DFT results

DFT-r2SCAN run on tetragonal MoSi2 in #139, chlorine dopant on a silicon site (Cl_Si) (remark: not checked against measurements) finished: formation energy relative to that of Cl's most stable site (extreme Mo-rich limit, where a native defect costs no energy) = 0.00 eV, formation energy relative to that of Cl's most stable site (extreme Si-rich limit, where a native defect costs no energy) = 2.58 eV, formation energy relative to that of Cl's most stable site (chemical potentials midway between their two extremes) = 0.00 eV